Computed values

LaSc5Sb6 (C2/m, #12) by r2SCAN+rVV10 => free-carrier plasma energy without interband screening 2.43 eV, lowest-energy plasmon 15.08 eV, solar absorptance α_s (opaque) 56 %, luminous transmittance T_lum for a 10 nm thin film 29 %, width of the hyperbolic region 0.00 eV, average interband contribution to Im(ε) in the 800–2500 nm range 12
In8Ga6Sn (R-3, #148) by r2SCAN => free-carrier plasma energy without interband screening 5.79 eV, lowest unscreened intraband plasma energy over electric-field directions 5.53 eV, lowest-energy plasmon 11.99 eV, plasmonic FOM (−Re ε/Im ε) at 633 nm 1.6, solar absorptance α_s (opaque) 15 %, luminous transmittance T_lum for a 10 nm thin film 12 %
URuAl (P-62m, #189) by r2SCAN => free-carrier plasma energy without interband screening 2.49 eV, lowest unscreened intraband plasma energy over electric-field directions 2.30 eV, lowest-energy plasmon 15.86 eV, solar absorptance α_s (opaque) 41 %, luminous transmittance T_lum for a 10 nm thin film 18 %, width of the hyperbolic region 0.00 eV
MgRhSn3 (C2/m, #12) by r2SCAN => free-carrier plasma energy without interband screening 3.56 eV, lowest unscreened intraband plasma energy over electric-field directions 3.18 eV, lowest-energy plasmon 13.67 eV, plasmonic FOM (−Re ε/Im ε) at 633 nm 0.03, solar absorptance α_s (opaque) 38 %, luminous transmittance T_lum for a 10 nm thin film 18 %
TaNb2Pd (P4mm, #99) by r2SCAN => free-carrier plasma energy without interband screening 5.10 eV, lowest unscreened intraband plasma energy over electric-field directions 4.97 eV, lowest-energy plasmon 13.19 eV, plasmonic FOM (−Re ε/Im ε) at 633 nm 0.24, solar absorptance α_s (opaque) 34 %, luminous transmittance T_lum for a 10 nm thin film 15 %
Nb2Ni3Ga (P63/mmc, #194) by r2SCAN => free-carrier plasma energy without interband screening 3.32 eV, lowest unscreened intraband plasma energy over electric-field directions 3.16 eV, lowest-energy plasmon 18.92 eV, plasmonic FOM (−Re ε/Im ε) at 633 nm 0.06, solar absorptance α_s (opaque) 37 %, luminous transmittance T_lum for a 10 nm thin film 16 %
Sr2Ga3Al5 (P-4m2, #115) by r2SCAN => free-carrier plasma energy without interband screening 4.24 eV, lowest unscreened intraband plasma energy over electric-field directions 2.07 eV, lowest-energy plasmon 12.96 eV, solar absorptance α_s (opaque) 40 %, luminous transmittance T_lum for a 10 nm thin film 13 %, width of the hyperbolic region 0.26 eV
Cu2Ge (Pnma, #62) by r2SCAN => free-carrier plasma energy without interband screening 6.82 eV, lowest unscreened intraband plasma energy over electric-field directions 6.00 eV, lowest-energy plasmon 16.45 eV, plasmonic FOM (−Re ε/Im ε) at 633 nm 1.4, solar absorptance α_s (opaque) 24 %, luminous transmittance T_lum for a 10 nm thin film 27 %
In2Rh2O7 (Fd-3m, #227) by r2SCAN => free-carrier plasma energy without interband screening 1.41 eV, solar absorptance α_s (opaque) 75 %, luminous transmittance T_lum for a 10 nm thin film 77 %, average interband contribution to Im(ε) in the 800–2500 nm range 4.2
Zr3AlO (Cmcm, #63) by r2SCAN => free-carrier plasma energy without interband screening 3.61 eV, lowest unscreened intraband plasma energy over electric-field directions 1.90 eV, lowest-energy plasmon 16.24 eV, solar absorptance α_s (opaque) 46 %, luminous transmittance T_lum for a 10 nm thin film 25 %, width of the hyperbolic region 0.00 eV
Y2Mg3Al2 (Cmmm) by r2SCAN => free-carrier plasma energy without interband screening 3.53 eV, lowest unscreened intraband plasma energy over electric-field directions 2.57 eV, lowest-energy plasmon 13.00 eV, plasmonic FOM (−Re ε/Im ε) at 633 nm 0.57, solar absorptance α_s (opaque) 33 %, luminous transmittance T_lum for a 10 nm thin film 24 %
Hf3N (P6322) by r2SCAN => free-carrier plasma energy without interband screening 2.08 eV, lowest unscreened intraband plasma energy over electric-field directions 1.44 eV, lowest-energy plasmon 16.69 eV, solar absorptance α_s (opaque) 47 %, luminous transmittance T_lum for a 10 nm thin film 29 %, width of the hyperbolic region 0.00 eV